DFT results

water-solvated [Mg(H3SiO4)(OH)(H2O)4] complex, octahedral, singlet, ligand bound by 1 O, protonated at O ×3; ligand, in any protonation state: silicate by B3LYP-D4/C-PCM with no outer waters → Mg–O(ligand) distance 2.005 Å, Mg–OH bond length 2.041 Å, shortest magnesium–water bond length 2.121 Å, length of the longest magnesium–water bond 2.201 Å